Computed values

[r2SCAN+rVV10] sp²-bonded amorphous phase of BN, reaction B-N + NH3 → B-NH2 + H-N of one molecule with one B-N bond, bond selected as typical, B–N distance 1.5 Å, first shell of 3 N for the attacked B and 3 B for the leaving N, B–N–B angles involving the bond 114°, 115° (remark: barely checked against measurements; the glass is a bond-switching model; probably about 0.2 eV too low, to judge by coupled cluster on molecules; the highest of 2 saddles): transition-state energy (relative to the free gas and the empty glass) = 1.95 eV
[HSE06 on r2SCAN geometries] InGaZnO₄ (amorphous, quench rate = 3 K/ps), O atom (bonded to 3 In and 1 Zn; 3.68 Å from the defect) at interstitial H (charge -1; as a hydroxyl; nearest metals Ga at 2.3 Å, Zn at 2.5 Å, Zn at 2.6 Å, In at 3.0 Å and Zn at 3.1 Å) (remark: such values missed their lab check; a learned potential made the glass; it may ionize in a larger cell; metals trap two of the electrons, and in HSE06 such forms are almost never as stable as charge +1): quadrupole coupling C_Q of ¹⁷O = -2.26 MHz
[r2SCAN ΔSCF on r2SCAN+rVV10 geometries] pristine iridium (111) substrate, C atom (in C2H6ClSi; bonded to 3 H and Si; one of 2 alike) of reacted SiMe2Cl2 (split into C2H6ClSi (on Ir) and Cl (on Ir)), at a coverage of 0.98/nm² (remark: not checked against measurements; other products may be lower): core-level C 1s binding-energy shift (relative to C bonded to 3 H and Si in gaseous SiMe2Cl2, after adding the adsorbate-free surface's work function) = -1.55 eV, initial-state part of the C 1s shift (relative to C bonded to 3 H and Si in gaseous SiMe2Cl2, after adding the adsorbate-free surface's work function) = 0.50 eV, final-state (screening) part of the C 1s shift (relative to C bonded to 3 H and Si in gaseous SiMe2Cl2, after adding the adsorbate-free surface's work function) = -2.05 eV
[r2SCAN+rVV10] SiO₂ (amorphous, dried, strained and exposed Si sites, 1.4 free OH/nm²), band of the symmetric Hf-Cl stretch of Cl bonded to Hf (one mode per cell) at the reacting site after the step O-H* + HfCl4 → O-HfCl3* + HCl, in-plane cell area of 1.5 nm² (remark: not checked against measurements; one small patch, and a learned potential made the glass; the product may have lower forms): infrared intensity (per cell, field normal to the surface) = 0.1 km/mol
[r2SCAN meta-GGA] Cu (space group Fm-3m), Al-F pair (Al on Cu's site and F on Cu's site), 108-site supercell, 2.97 Å apart, on lattice sites 2.53 Å apart, sharing no host neighbours: change in the relaxation volume on pairing = 0.6 Å³, largest displacement of a host atom = 0.08 Å, Bader charge of Al = 1.68 e, shortest Al-Cu distance = 2.52 Å, displacement of Al off the lattice site = 0.02 Å, Bader charge of F = -0.76 e
[r2SCAN meta-GGA] orthorhombic ScPdZn (space group Cmcm), crystal structure from r2SCAN, cell edges a, c, b in order of increasing length: product ρλ of resistivity and mean free path (constant mean free path, along a) = 10.3 ×10⁻¹⁶ Ω m², product ρλ of resistivity and mean free path (constant mean free path, along b) = 13.3 ×10⁻¹⁶ Ω m², product ρλ of resistivity and mean free path (constant mean free path, along c) = 14.1 ×10⁻¹⁶ Ω m², product ρλ of resistivity and mean free path (constant mean free path, from the conductivity's mean over directions) = 12.4 ×10⁻¹⁶ Ω m²
[HSE06 hybrid DFT] bixbyite In2O3 (space group Ia-3), vacancy of In, charge +1, spin 1, on the In site with 6 O at a mean 2.19 Å, about C1 symmetry, nucleus: O with 3 In at 2.07 to 2.13 Å, 2.98 Å from the atom with the most spin (remark: a lower, rearranged state exists; the state is in doubt): principal ¹⁷O hyperfine value (smallest in size) = 0.29 MHz, principal ¹⁷O hyperfine value (middle in size) = -0.83 MHz, principal ¹⁷O hyperfine value (largest in size) = -8.35 MHz, core-polarization part of the isotropic ¹⁷O hyperfine coupling = 2.54 MHz
[optB88-vdW//rev-vdW-DF2] reaction Ti(CH3)2(Cp)* → Ti(CH3)(Cp)* + CH3* on N/Ti-terminated TiN(100) (remark: this method puts whole depositions too far uphill): reaction energy (each species adsorbed separately) = 0.59 eV
[DD-r2SCAN] monoclinic HfO₂, copper interstitial defect, total magnetic moment 0 μB for q = +3 and 1 μB for q = +2 (remark: such values missed their lab check): emission width at 0 K (electron capture at charge +3) = 0.60 eV
[optB88-vdW//rev-vdW-DF2] the reaction AlH2(hfac)* → AlH(hfac)* + H* on Ru(0001), hfac: hexafluoroacetylacetonate (remark: the same calculation in rev-vdW-DF2 missed its lab check): activation barrier from the adsorbed reactant = 0.00 eV, energy of the transition state relative to the gas-phase reactant = -3.70 eV
[rev-vdW-DF2] atomic F adsorbed on θ-TaN(0001), with a full layer of NH in the places of the next N, surface coverage 1.12 /nm² (remark: not checked against measurements; an idealized termination; at best metastable, as a reacted form is lower in r2SCAN+rVV10; a bond of the surface opens): adsorption energy (negative if bound) = -3.62 eV, adsorption energy (against half a free F2 molecule) = -2.44 eV
[rev-vdW-DF2] MoOI₃(ads) → MoOI₂(ads) + I(ads) on Mo(110) at an O precoverage of 8.0 nm⁻², in-plane cell area 1.12 nm² (remark: the barrier may be too high, as the path starts above the reactants' lowest state; the saddle has no imaginary mode on a rigid slab; the layer rearranges into a higher form than its reference, and a lower one may exist): Mo-I distance in the transition state (breaking bond) = 3.23 Å, net Bader charge on the adsorbate in the transition state = -1.19 e, zero-point correction to the forward barrier = -0.01 eV
[PBEsol + Boltzmann transport with a constant mean free path] cuprostibite (Cu₂Sb), geometry optimized at the r²SCAN level (remark: the same calculation in r2SCAN missed its lab check): apparent carrier density from the size of the mean Hall coefficient at 295 K = 7.03 ×10²² cm⁻³, Hall mobility at 295 K per nm of mean free path = 0.786 cm²/(V s)
[r2SCAN-D4//ωB97X-D3(BJ)] reaction SnH(SiH₃)(g) + e⁻ → Sn(SiH₃)⁺(g) + H(g) + 2e⁻ (remark: not checked against measurements): thermochemical threshold energy at 0 K = 9.77 eV
[ωB97M-V/SMD//B3LYP-D4 with 12 explicit outer waters plus a DLPNO-CCSD(T) correction found without them] reaction [Hf(OH)₄(H₂O)₂] + CH₃O₃S⁻ + H⁺ ⇌ [Hf(CH₃O₃S)(OH)₃(H₂O)₂] + H₂O in aqueous solution, ligand, in any protonation state: methanesulfonate (remark: not checked against measurements, and ωB97M-V/SMD's mean absolute error on binding constants is 1.8 log units): log10 of the equilibrium constant at 25 °C = 6.0
[r2SCAN+rVV10//rev-vdW-DF2] the reaction Ti(CH3CH(CH3)O)3* → Ti(CH3CH(CH3)O)2* + CH3CH(CH3)O* on Al-terminated Al3Ti(110) (remark: this method puts whole depositions too far uphill; may include the slab's own magnetism): reaction energy (each species adsorbed separately) = 0.41 eV